Simulation summary

DFT-r2SCAN run on As3HfNi4PTiZr (Pm), +2% biaxial strain in the (001) plane finished: strain energy per atom = 9.071 meV atom⁻¹, average in-plane normal stress (+ tensile, − compressive) = 4.772 GPa
SevenNet-0 (machine-learned potential) run on AuBaP (P-6m2), +1% uniaxial strain along [0001] finished: strain energy per atom = 0.436 meV atom⁻¹, tension-positive uniaxial stress = 0.520 GPa
DFT-r2SCAN run on AlCuSiTe4 (I-4), -1% biaxial strain in the (001) plane finished: strain energy per atom = 0.809 meV atom⁻¹, average in-plane normal stress (+ tensile, − compressive) = -0.409 GPa
SevenNet-0 (machine-learned potential) run on Al2F8Hf (C2/m), -1% biaxial strain in the (010) plane finished: strain energy per atom = 1.187 meV atom⁻¹, average in-plane normal stress (+ tensile, − compressive) = -1.393 GPa
MACE-MPA-0 (machine-learned potential) run on In4Ni2Pt (R-3m), +3% uniaxial strain along [0001], other dimensions held finished: strain energy per atom = 4.802 meV atom⁻¹, tension-positive uniaxial stress = 2.533 GPa
CHGNet 0.3.0 (machine-learned potential) run on Mn2Ru5RhGa4 (Cm), +1% biaxial strain in the (010) plane (remark: not the ground state) finished: strain energy per atom = 1.184 meV atom⁻¹, average in-plane normal stress (+ tensile, − compressive) = 1.430 GPa
AM05 run on AgAlF6 (R-3), -3% uniaxial strain along [0001], other dimensions held finished: strain energy per atom = 2.922 meV atom⁻¹, tension-positive uniaxial stress = -2.708 GPa
DFT-PBEsol run on GaIn3N2Sb2 (Pm), +1.2% uniaxial strain along [001] finished: strain energy per atom = 0.838 meV atom⁻¹, tension-positive uniaxial stress = 0.995 GPa
DFT-PBEsol run on ScAgHfS4 (Imma), -1% uniaxial strain along [010] finished: strain energy per atom = 0.441 meV atom⁻¹, tension-positive uniaxial stress = -0.646 GPa
PET-OMAD-S (machine-learned potential) run on MgAg2SnSe4 (I-42m), -0.75% biaxial strain in the (110) plane finished: strain energy per atom = 0.581 meV atom⁻¹, average in-plane normal stress (+ tensile, − compressive) = -0.490 GPa
DFT-r2SCAN run on CsHgN3O6 (R3), -3% biaxial strain in the (0001) plane finished: strain energy per atom = 4.661 meV atom⁻¹, average in-plane normal stress (+ tensile, − compressive) = -1.424 GPa
PET-MAD-S 1.6 (machine-learned potential) run on Y2Si2O7 (Fd-3m), -0.5% uniaxial strain along [110] finished: strain energy per atom = 0.273 meV atom⁻¹, tension-positive uniaxial stress = -1.784 GPa
SevenNet-l3i5 (machine-learned potential) run on Ag2LiSb2Yb (P-3m1), -3% biaxial strain in the (0001) plane finished: strain energy per atom = 11.46 meV atom⁻¹, average in-plane normal stress (+ tensile, − compressive) = -2.699 GPa
DFT-r2SCAN run on O4TaY (Cmc21), +3% uniaxial strain along [001] finished: strain energy per atom = 7.304 meV atom⁻¹, tension-positive uniaxial stress = 6.028 GPa
r2SCAN-L run on orthorhombic perovskite KNbO3, +3% shear strain between [001] and [100] finished: strain energy per atom = 2.900 meV atom⁻¹, σ_shear = 2.510 GPa
PET-OMat-S (machine-learned potential) run on Al5Co2Ni2Rh (Amm2), +0.5% biaxial strain in the (010) plane finished: strain energy per atom = 0.636 meV atom⁻¹, average in-plane normal stress (+ tensile, − compressive) = 1.651 GPa
r2SCAN+D3(BJ) run on As5GaSe6Te3 (P3m1), +3% biaxial strain in the (0001) plane, other dimensions held finished: strain energy per atom = 17.09 meV atom⁻¹, average in-plane normal stress (+ tensile, − compressive) = 3.582 GPa
MACE-MPA-0 (machine-learned potential) run on PbCd2ZnSe4 (Cm), +1.6% biaxial strain in the (010) plane, other dimensions held finished: strain energy per atom = 3.852 meV atom⁻¹, average in-plane normal stress (+ tensile, − compressive) = 1.226 GPa
DFT-r2SCAN run on Hg7Se5Te2 (R3m), -1.5% biaxial strain in the (0001) plane finished: strain energy per atom = 3.558 meV atom⁻¹, average in-plane normal stress (+ tensile, − compressive) = -1.182 GPa
DFT-r2SCAN run on ordered Cd0.2Hg0.8Se0.2Te0.8 (Imm2), -1% biaxial strain in the (001) plane finished: strain energy per atom = 0.822 meV atom⁻¹, average in-plane normal stress (+ tensile, − compressive) = -0.389 GPa
DFT-r2SCAN run on Ba6O8Sn (Fm-3m), -3% biaxial strain in the (001) plane (remark: doubtful: two programs disagree under PBEsol) finished: strain energy per atom = 20.12 meV atom⁻¹
DFT (LDA) run on CrFe4Rh (F-43m), +1.5% biaxial strain in the (001) plane (remark: doubtful) finished: strain energy per atom = 6.591 meV atom⁻¹, average in-plane normal stress (+ tensile, − compressive) = 6.209 GPa
DFT-PBEsol run on L21 AlCo2Ta, +2% biaxial strain in the (110) plane (remark: doubtful) finished: strain energy per atom = 12.16 meV atom⁻¹
CHGNet 0.3.0 (machine-learned potential) run on Sr4AgCu3 (Pmm2), +1% uniaxial strain along [100] finished: strain energy per atom = 0.184 meV atom⁻¹, tension-positive uniaxial stress = 0.198 GPa